First-principles data

With DFT-PBEsol, we obtain for the (10-10) surface of niobium titanium carbide (NbTi2C3) (P-3m1) (d_slab = 13.3 Å) a density of states within about 0.2 eV of the Fermi level of 0.267 states/eV per atom.

Calculations on a (001)-oriented Sc4AsSe4 surface (I4/m) (d_slab = 8.1 Å) with DFT-PBEsol yield a density of states within about 0.2 eV of the Fermi level of 0.327 states/eV per atom.

Calculations on TaNi4Al5 (P4/mmm) with DFT-PBEsol yield a density of states within about 0.2 eV of the Fermi level of 0.384 states/eV per atom, a shear modulus (Hill average) of 87.32 GPa, a Young's modulus (Hill average) of 224.0 GPa, an elastic constant C11 of 268.9 GPa, an elastic constant C12 of 114.8 GPa and an elastic constant C13 of 140.6 GPa.

Calculations on a (001)-oriented A15 Fe surface (Pm-3n) (d_slab = 5.0 Å) with DFT-r2SCAN yield a density of states within about 0.2 eV of the Fermi level of 0.701 states/eV per atom, a spin polarisation near the Fermi level of -65.80 % and a largest spin moment on one atom of 3.083 μB.

With rVV10, we obtain for an ultrathin sheet of TaMoS2Se2 (Pmc21) (number of layers: 4) a density of states within about 0.2 eV of the Fermi level of 0.562 states/eV per atom.

Calculations on the (001) surface of AuAl intermetallic (P4/nmm) (d_slab = 10.5 Å) with r2SCAN+D4 (remark: doubtful) yield a density of states within about 0.2 eV of the Fermi level of 0.244 states/eV per atom.

Calculations on the (100) surface of Nb2Au intermetallic (P4/nmm) (d_slab = 6.7 Å) with HISS+SOC yield a density of states within about 0.2 eV of the Fermi level of 0.607 states/eV per atom.

With DFT-r2SCAN, we obtain for the (010) surface of hafnium rhodium silicide (HfRhSi) (Pnma) (d_slab = 7.8 Å) a density of states within about 0.2 eV of the Fermi level of 0.769 states/eV per atom.